Simulation summary

cyclo[C(CH2CH3)CH2CH2CH2CH2CH2]* + * → cyclo[C(CH2CH3)CH2CH2CH2CH2CH]* + H* over Ru(0001) by RPBE//rev-vdW-DF2 -> activation barrier from the adsorbed reactant 0.45 eV
elementary step CH2CHC* → CHCHC* + H* on the Ni-terminated (100) surface of δ-Ni2Si (axes b < a < c) by RPBE//rev-vdW-DF2 -> activation barrier from the adsorbed reactant 1.00 eV
dissociation of adsorbed SiF2N(CH3)2 into adsorbed N(CH3)2 and SiF2 on the Si-terminated CoSi2(111) surface by r2SCAN+rVV10//rev-vdW-DF2 (remark: the same calculation in rev-vdW-DF2 missed its lab check) -> activation barrier from the adsorbed reactant 0.98 eV
the reaction AlH(CH3)Br* → AlHBr* + CH3* on Al/Sc-terminated Al3Sc(111) by RPBE//rev-vdW-DF2 -> activation barrier from the adsorbed reactant 0.76 eV, energy of the transition state relative to the gas-phase reactant -0.28 eV
Ir(C2H4)(CO)3(ads) → Ir(CO)3(ads) + C2H4(ads) on mixed-terminated (Al/Ir) IrAl(110) by r2SCAN+rVV10//rev-vdW-DF2 (remark: the same calculation in rev-vdW-DF2 missed its lab check; the barrier may be too low, as DFT didn't follow the whole path; the barrier may be far too high, as the path may not begin at the reactant's lowest pose) -> activation barrier from the adsorbed reactant 0.85 eV
the reaction CH3N* → CH2N* + H* on Si-terminated C54-TiSi2(111) by r2SCAN+rVV10//rev-vdW-DF2 (remark: the same calculation in rev-vdW-DF2 missed its lab check) -> activation barrier from the adsorbed reactant 1.17 eV
dissociation of adsorbed OSiO into adsorbed SiO and O on the Ni/Si-terminated NiSi(111) surface by RPBE//rev-vdW-DF2 (remark: the barrier may be too low, as DFT didn't follow the whole path) -> activation barrier from the adsorbed reactant 0.43 eV
cleavage of iodine from surface-bound SiF2I2, with SiF2I and I both staying adsorbed, on Mo3Si(110) terminated by silicon by rev-vdW-DF2 (remark: this method missed its lab check; the barrier may be too low, as DFT didn't follow the whole path) -> activation barrier from the adsorbed reactant 0.02 eV, energy of the transition state relative to the gas-phase reactant -1.68 eV